Computed values

As measured, Mo2C (β, hexagonal, P63/mmc) has a formation enthalpy of -46 kJ/mol (298 K). Calculations on Mo2C (R-3m) with PBEsol yield a formation energy of -0.1 eV/atom.